Calculated properties

RbK5Si6B18 [Cm], (010) surface by r²SCAN -> ionization energy 3.48 eV
ScSn2Bi3 [P4/nmm] by r²SCAN+rVV10 -> heat of formation -0.13 eV per atom
MgAl2SiN4 [Pc] by evGW0 -> calculated electronic band gap 6.40 eV
Re2Ru3Os2Ir5 [Pm] by r²SCAN -> shear elastic modulus 223 GPa, elastic modulus (E) 561 GPa
BaSi(PO4)2 [C2/m] by diffusion Monte Carlo on cohesion (with LDA's fixed nodes) -> DMC cohesive energy 5.85 eV per atom
Co2RuIr [I-4m2] by r²SCAN -> mass density 13.68 g/cc, E_hull (compound itself excluded from the hull) 144 meV per atom, cohesive energy 5.60 eV per atom, density of states at the Fermi level 1.14 per eV per atom
LiSnPS [Pca21] by r²SCAN -> heat of formation -0.67 eV per atom
TiWMn2 [Fm-3m] by r²SCAN -> magnetization M 0.00 μB/atom
(111) As4Te4 surface [P21/c] by r²SCAN+rVV10 -> surface formation energy 0.18 J/m²
CuV2O5 [Pmmn] by r²SCAN+U -> heat of formation -2.02 eV per atom
Ti4Fe2AlC5 [P63/mmc] by r²SCAN -> largest local moment 1.45 μB, μ_0M_s 0.00 T, absolute value of the spin polarization at EF 0.00 %, energy advantage of parallel spin alignment over the best alternative arrangement -126 meV per magnetic atom
Gd3TiO6 [P21/c] by r²SCAN+U -> calculated smallest valence-to-conduction band separation at the same k-point 1.50 eV
CuTaF8 [P21/m] by r²SCAN+rVV10 -> largest local moment 1.21 μB, μ_0M_s 0.00 T, energy advantage of parallel spin alignment over the best alternative arrangement -33 meV per magnetic atom
Bi3OS2I3 [P31m] by HSE -> calculated smallest valence-to-conduction band separation at the same k-point 2.45 eV, calculated band gap including spin-orbit coupling 1.44 eV
FeNiSi [Pnma] by GGA-PBEsol (remark: the magnetic order is undecided) -> magnetization M 0.00 μB/atom
NbNi2As3 [P-6m2] by r²SCAN+rVV10 -> heat of formation -0.50 eV per atom